Calculated properties

homogeneous gas reaction in which SnCl4 and SiH2I2 swap ligands to yield SnCl3I and SiH2ClI | r2SCAN-D4//ωB97X-D3(BJ) (remark: not checked against measurements) | ΔH_r(T = 298 K) -35.9 kJ mol⁻¹
the gas-phase reaction CH3CH(CH3)NC(CH3)NC(CH3)CH3 → CH3C(CH3)NC(CH3)N + CH3CHCH3 | CCSD(T)//PBE0-D3(BJ) (remark: not checked against measurements) | ΔH_r(T = 298 K) 323.7 kJ mol⁻¹
gas-phase reaction SnH3(iPr) → SnH2 + C3H8 | PBE0-D3(BJ) (remark: not checked against measurements) | 298 K reaction enthalpy 54.4 kJ mol⁻¹ | reaction entropy ΔS_r (298 K, 1 bar) 145 J/(mol K)
gas-phase reaction BH2I → BHI + H | rev-vdW-DF2//PBE0-D3(BJ) (remark: not checked against measurements) | ΔH_r(T = 298 K) 425.2 kJ mol⁻¹